Simulation summary

- Si(100)-(2×1), with one Cl on each dimer atom, etch step (*O)(*Si)(*SiCl)SiCl + Cl2(g) → (*O)(*Si)SiCl2 + *SiCl2 (Cl2 breaking the Si-Si dimer bond; O inserted in one of its back bonds), 1.18 nm² cell: HSE06-D3(BJ)//r²SCAN+rVV10 (remark: not checked against measurements; the molecule's second half may instead land elsewhere or escape) energy of the product state with respect to the non-interacting reactants -2.28 eV
- splitting of RuH(PF₂)(PF₃)₂* into co-products RuH(PF₃)₂* and PF₂* on the (0001) face of ruthenium: harmonic transition-state theory on r²SCAN+rVV10//rev-vdW-DF2 (remark: the same calculation in rev-vdW-DF2 missed its lab check on barriers; the saddle has no imaginary mode on a rigid slab; an earlier saddle may be higher) log₁₀ of the forward rate constant kf (s⁻¹) at 200 °C 5.6, log₁₀ of the forward rate constant kf (s⁻¹) at 300 °C 6.9, log₁₀ of the forward rate constant kf (s⁻¹) at 400 °C 7.9
- indium gallium zinc oxide (R3m), Fe dopant on a Ga site (Fe_Ga), modeled as ordered, 1 x 10^20 defects per cm^3 of charge +1 and 4 unpaired spins, ignoring phonon scattering by free carriers, mean over all directions: HSE06 (partly with r²SCAN force constants) + T-matrix and Boltzmann transport (remark: the same calculation in r2SCAN missed its lab check on dopants that give free carriers; the defect's scattering is probably a little low; leaves out scattering by the defect's spin or reorientation; the change in the bonds probably reaches beyond the atoms calculated; the real, disordered material conducts heat much less well; probably a little high, from the phonon mesh) relative reduction in κph (300 K) 4.0 %, additional thermal resistivity at 300 K 1.6 m K/kW
- the gas-phase reaction MoOCl4 + HOSiH2OSiH2OH → MoO(OSiH2OSiH2OH)Cl3 + HCl, second reactant: a molecular model of a pair of neighbouring silanols; surface modeled: silica: r²SCAN-D4//ωB97X-D3(BJ) (remark: not checked against measurements; the new group bends back onto the metal, which a surface may not allow) reaction enthalpy ΔHr (298 K) -53.7 kJ/mol
- thermal ALD of Ir on Ir(211) from Ir(CH2CHCH2)3, then O3, doses: 10 Pa for 2 s then 100 Pa for 10 s, with 5 s purges: a mean-field microkinetic model on rev-vdW-DF2 (worse than guessing on published processes) (remark: this model missed its lab check; every site acts as a step edge in the model; the precursor already loosens a ligand as it lands; the model has no sink for the precursor's carbon, so any that stays limits growth; saturation is unsure, as dense layers rebuild the surface; no growth of Ir, with solid IrO2 favoured; that may be false, as this functional puts deposition too far uphill) net Ir GPC at 200 °C 0.0066 atoms/nm²
- AlH(N(CH₃)₂)2 adsorbed at the Al₃Sc(111) facet with mixed aluminum and scandium termination: detailed balance with unit sticking on r²SCAN+rVV10//rev-vdW-DF2 (remark: the same calculation in rev-vdW-DF2 missed its lab check on binding energies) log10 of the desorption rate constant in s⁻¹ at 200 °C -4.7, log10 of the desorption rate constant in s⁻¹ at 300 °C -0.8, log10 of the desorption rate constant in s⁻¹ at 400 °C 2.0
- diamond-cubic Ge (Fd-3m), N on Ge's site, net spin 0 μB at charge +1 and 1 μB at charge 0: DFT-HSE06 (remark: such values missed their lab check) lattice relaxation energy in charge state +1, starting from the relaxed structure of charge state 0 0.03 eV, Huang–Rhys factor S for relaxation in charge state +1 from the geometry of charge state 0 1.7, 1D effective phonon energy ħΩ, charge +1, +1/0 CCD 19 meV, lattice relaxation energy in charge state 0, starting from the relaxed structure of charge state +1 0.03 eV, Huang–Rhys factor S for relaxation in charge state 0 from the geometry of charge state +1 1.6, 1D effective phonon energy ħΩ, charge 0, +1/0 CCD 19 meV
- vapor-phase conversion of MoO₂I₂ and SiCl₃ into MoO₂I and SiCl₃I by an abstraction mechanism: PBE0-D3(BJ)//ωB97X-D3(BJ) (remark: the same calculation in ωB97M-V missed its lab check on activation energies; part of the path wasn't followed, so the barrier may be higher) transition-state enthalpy at 298 K (relative to the separated reactants, doublet path) -13.9 kJ/mol